{"compound": "BaLaFeBiO6", "space_group": "Cm", "system": "neutral H interstitial, 30-atom cell", "method": "PBEsol+DMFT", "maximum dynamically screened moment of a d shell in the paramagnetic state [Bohr magnetons]": 4.478, "max. d-shell μ_inst [Bohr magnetons]": 4.537}